| Crystal | Space group | Functional | Electron density of states mass [m_e] | Effective density of conduction states at 300 K [per cm³] | Distance to the next conduction band [eV] | Hole mass [m_e] | Hole density of states mass [m_e] | Effective density of valence states at 300 K [per cm³] |
|---|---|---|---|---|---|---|---|---|
| zirconium titanate (ZrTiO4) | P2/c | r2SCAN | 4.2 | 2.2e+20 | 0.00 | 2.3 | 3.4 | 1.6e+20 |